| Crystal | Symmetry | Theory | Result |
|---|---|---|---|
| ordered TlI₀.₂Cl₀.₈ | C2/m, monoclinic | HSE06 | theoretical energy gap 2.88 eV |
| CdThBr₆ | R-3, rhombohedral | r2SCAN+rVV10 | centre of gravity of the occupied Br 4p states with respect to the top of the valence band -1.16 eV |
| Er3FeGe3 | Cmcm | r²SCAN | total magnetization excluding 4f moments 2.55 μB per formula unit; non-4f contribution to the magnetisation 0.21 T; degree of spin polarisation at the Fermi energy in per cent (4f moments omitted) 31 |
| AgRhBr₄ | C2/m, monoclinic | r2SCAN+rVV10 | theoretical lowest direct bandgap 0.97 eV |